Task: estimate the GGA-PBE result for MgZnSnSiO6 (R3).
Answer: mass density 5.213 g/cc, average nearest-neighbor distance 1.894 Å, cell parameter a 5.125 Å, unit-cell parameter c 13.97 Å, mean nearest-neighbour (NN) distance of tin for a coordination number of 6 2.083 Å and mean nearest-neighbour (NN) distance of silicon for a coordination number of 6 1.840 Å

Task: estimate the GGA-PBE result for CdZnNbVO7 (P1).
Answer: mass density 4.494 g/cc, average nearest-neighbor distance 1.831 Å, cell parameter a 5.363 Å, b lattice parameter 5.429 Å, unit-cell parameter c 5.906 Å and mean nearest-neighbour (NN) distance of vanadium for a coordination number of 4 1.723 Å

Task: estimate the r²SCAN result for Sr2Sb2BiP (Imma).
Answer: mass density 5.552 g/cc, average nearest-neighbor distance 2.822 Å, cell parameter a 6.524 Å, b lattice parameter 6.555 Å, unit-cell parameter c 18.43 Å and average nearest-neighbor distance for phosphorus atoms 2.447 Å

Task: estimate the GGA-PBE result for the aluminum gallium antimonide AlGaSb2 (P-4m2).
Answer: mass density 4.687 g/cc, average nearest-neighbor distance 2.695 Å, cell parameter a 4.404 Å, unit-cell parameter c 6.215 Å, mean nearest-neighbour (NN) distance of gallium for a coordination number of 4 2.694 Å and mean nearest-neighbour (NN) distance of aluminum for a coordination number of 4 2.696 Å